[r2SCAN on HSE06 geometries] monoclinic HfO2, S incorporated on the O sublattice adjacent to S incorporated on the O sublattice, charge +1, spin 1/2, on the O site with 3 Hf at a mean 2.08 Å and the O site with 3 Hf at a mean 2.08 Å, about C1 symmetry, nucleus: O with 4 Hf at 2.17 to 2.24 Å, 2.78 Å from the atom with the most spin (remark: this charge is never the stable one): net spin on the atom (in its Voronoi cell) = 0.037 electrons
[r2SCAN on HSE06 geometries] diamond (C), N substitutional adjacent to a Be substitutional, charge 0, spin 1/2, about Cs symmetry, nucleus: C with 4 C at 1.53 to 1.55 Å, 2.41 Å from the atom with the most spin: net spin on the atom (in its Voronoi cell) = 0.033 electrons
[r2SCAN on HSE06 geometries] 4H-SiC, Ti incorporated on the Si sublattice adjacent to S incorporated on the C sublattice, 4H polytype, charge +1, spin 1/2, on the quasi-cubic site of C and the quasi-cubic site of Si, about Cs symmetry, nucleus: Si with 4 C at 1.84 to 1.94 Å, 2.7 Å from the atom with the most spin, mean of 2 alike (remark: not fully relaxed): net spin on the atom (in its Voronoi cell) = 0.020 electrons
[HSE06] ordered Hf0.5Zr0.5O2 (#7), Rh incorporated on the Hf sublattice, polar orthorhombic phase, Hf and Zr in alternate (001) planes, charge +1, spin 1, about C1 symmetry, nucleus: Rh with 6 O at 1.80 to 2.07 Å, part of the defect and with the most spin: net spin on the atom (in its Voronoi cell) = 1.090 electrons, net s spin on the atom (in its PAW sphere) = 0.003 electrons, net p spin on the atom (in its PAW sphere) = 0.002 electrons, net d spin on the atom (in its PAW sphere) = 1.073 electrons, net f spin on the atom (in its PAW sphere) = 0.002 electrons